Simulation summary

At the hybrid DFT (HSE06) level, AlAu2Ti5 (I4/mmm) shows a density of states within about 0.4 eV of the Fermi level of 0.652 states/eV per atom.
At the r²SCAN+SOC level, the point defect V(Hf)^{×} in HfN4TaZr2 (P3m1) (32-atom cell) shows a density of states within about 0.4 eV of the Fermi level of 0.232 states/eV per atom.